Computed values

α-quartz silica (space group #154), C_Si-As_Si pair, charge 0, spin 1/2, about C1 symmetry, nucleus: O with 1 Si at 1.62 Å and 1 As at 1.73 Å, 1.73 Å from the atom with the most spin, the higher in isotropic coupling's size of 2 such by HSE (remark: this charge is never the stable one) → a_iso(¹⁷O) -21.6 MHz, ¹⁷O dipolar hyperfine coupling T (A∥ = a_iso + 2T) -8.50 MHz, eQV_zz/h at the ¹⁷O nucleus -7.98 MHz, η_EFG 0.40, ∫(ρ↑ − ρ↓) dV over the atom's Voronoi cell 0.044 electrons, s-projected spin magnetization within the atom's PAW sphere 0.003 electrons
monoclinic hafnia, V_O-F_O pair, charge -2, spin 1/2, on the O site with 4 Hf at a mean 2.20 Å and the O site with 3 Hf at a mean 2.08 Å, about C1 symmetry, nucleus: O with 3 Hf at 2.02 to 2.11 Å, 3.63 Å from the atom with the most spin by HSE → a_iso(¹⁷O) -7.42 MHz, ¹⁷O dipolar hyperfine coupling T (A∥ = a_iso + 2T) -1.95 MHz, eQV_zz/h at the ¹⁷O nucleus 1.07 MHz, η_EFG 0.70, ∫(ρ↑ − ρ↓) dV over the atom's Voronoi cell 0.043 electrons, s-projected spin magnetization within the atom's PAW sphere 0.001 electrons